Simulation summary

r²SCAN predicts that delafossite LuAgO2 [R-3m] (temperature: 295) has a lattice thermal conductivity along the most conductive direction at 295 K (BTE, r2SCAN) of 13.54 W/m·K, an isotropic average of the lattice thermal conductivity tensor at 295 K without isotopic disorder (phonon Boltzmann equation, r2SCAN meta-GGA) of 12.61 W/m·K, a four-phonon scattering fraction for heat-carrying modes at 295 K from the Boltzmann transport equation with r2SCAN of 25.4 %, a phonon mean-free-path at a normalised accumulated thermal conductivity of 0.5 at 295 K (Peierls–Boltzmann equation, r²SCAN) of 53.0 nm, a phononic thermal conductivity κph parallel to the crystallographic a axis at 295 K from the BTE at the r2SCAN level of 12.08 W/m·K and a lattice thermal conductivity along the b axis at 295 K (BTE, r2SCAN) of 12.08 W/m·K.